First-principles data

crystal  symmetry  theory  enthalpy of formation [eV atom⁻¹]
Mg3AuBi  P2_1/m, monoclinic  r2SCAN  -0.35
FeNi3Pd6  P2_1/m, monoclinic  r2SCAN  -0.03
Cs3YbBr6  P42/m  r²SCAN+rVV10  -2.05
Zn4MnTe5  I-4, tetragonal  r²SCAN+rVV10  -0.53
VPdPt14  P4/mmm, tetragonal  r2SCAN  -0.15
Ti6PtSb  Pm-3, cubic  r2SCAN  -0.56
ScIn2VO6  R3, rhombohedral  r²SCAN+U  -2.53
TiTa6W2  C2/m, monoclinic  r2SCAN  -0.03
LiLaPt2Ge2  P-3m1  r2SCAN  -0.95
ZrFeRhAl  F-43m, cubic  r2SCAN  -0.62
Sr2(HF)2(HF2)2(PF6)F  P4_122, tetragonal  r2SCAN  -2.83
LiSr2CuP2  P-6m2  r2SCAN  -1.04